DFT results

Ca1 Ni2 O4 Y1 in No. 123 | DFT-r2SCAN (remark: the magnetic order is undecided) | net spin moment: 0.00 μB per atom